[LDA on r2SCAN+rVV10 geometries] free-standing (101)-oriented film of polar orthorhombic HfO₂ (Pmn21, 6 cation layers thick), indexed on a 3.4 × 5.1 × 3.8 Å cell, 1 H₂O adsorbed on each face per 26 Å² cell, faces labelled by the as-cut polarization (remark: not checked against measurements): energy of the crystal that it was cut from relative to the bulk monoclinic (P21/c) phase = 101.0 meV per cation